Calculated properties

Zn₈InGa₃Mg₄ (P-1, no. 2) by DFT-r2SCAN -> average nearest-neighbor distance around In (CN = 12) 2.965 Å
PbSnSe₂ (R-3m, no. 166), (11-20)-oriented surface, d_slab = 4.3 Å by DFT-r2SCAN -> electron affinity (EA) 3.32 eV
Mn₂Co₂SiGe (P-6m2, no. 187), (11-20)-oriented surface, d_slab = 4.0 Å by DFT-HSE06 -> D(E) averaged from about 0.2 eV below to about 0.2 eV above EF 0.321 states/eV per atom, spin polarisation in the vicinity of the Fermi level -6.13 %, largest single-site spin moment (m_max) 3.803 μ_B
FePd₂Au (P4/mmm, no. 123), (110)-oriented surface, d_slab = 7.8 Å by PBEsol+DMFT -> largest long-lived d-shell local moment in the paramagnetic state 3.008 μ_B, maximum equal-time d-shell moment 3.105 μ_B
Ti2GaC MAX phase (P63/mmc), Ta substituting for Ti, 1 in 16 by MS-PBEl -> D(E) averaged from about 0.4 eV below to about 0.4 eV above EF 0.351 states/eV per atom
Nb2CN (Cmc21), (110) surface, 12.4 Å film by r2SCAN+SOC (remark: doubtful: it includes the strain energy of another functional's geometry) -> surface energy γ 2.63 J m⁻²
CsFeS₂O₈ (P-3, no. 147) by revTPSS (remark: not the ground state) -> largest single-site spin moment (m_max) 4.079 μ_B
Sn₃GeS₃Se₅ (P3m1, no. 156), neutral Sn-on-S antisite defect (site 1 of 3), pure-element reservoirs, 48-atom supercell by DFT-HSE06 (remark: doubtful: it includes the strain energy of another functional's geometry) -> ΔEf -0.40 eV
Zr₂TaSe₆ (R-3, no. 148), atomically thin sheet, 2-layer by vdW-DF2 (remark: doubtful: the average over energy may be far from the value at the Fermi level itself, and can even change the other way) -> D(E) averaged from about 0.2 eV below to about 0.2 eV above EF 0.561 states/eV per atom
Tl₃BO₃ (thallium(I) orthoborate) (P6₃/m, no. 176) by GW (G0W0 from r2SCAN) -> calculated largest energy gap near the Fermi level 2.104 eV, calculated ε(lowest unoccupied) − ε(highest occupied) 2.104 eV
Pt₅NiGeSi₂ (I-4m2, no. 119), (100)-oriented surface, d_slab = 7.8 Å by DFT-HSE06 -> electron work function 5.00 eV
Sr₄Ag₆AlGaSn₈ (I-42m, no. 121) by DFT-r2SCAN -> ΔHf -0.39 eV per atom